DFT results

FeNiZn2 (space group P4/mmm, No. 123) by MS-PBEl => magnetic moment 0.60 μB/atom
CuF6Ge (space group P-1, No. 2), ε_biax = -0.5% in the (001) plane by MS-B86bl => magnetic moment 0.12 μB/atom
MnO3Pt (space group R-3, No. 148) by SCAN => magnetic moment 0.00 μB/atom
cubic F6MnZr, ε_biax = +0.5% in the (001) plane by PBE0 => magnetic moment 0.62 μB/atom
HfIn6Sc4Ti (space group I4/mmm, No. 139), ε_biax = +1.5% in the (001) plane by PBEsol (remark: doubtful: two programs disagree under PBEsol) => magnetic moment 0.13 μB/atom
Pd5V2Zn (space group I4/mmm, No. 139) by r²SCAN => magnetic moment 0.56 μB/atom
AlCl6Cr (space group R-3, No. 148) by PBEsol+U+SOC => magnetic moment 0.38 μB/atom
C2Hf3N2V (space group P4mm, No. 99) by r²SCAN => magnetic moment 0.25 μB/atom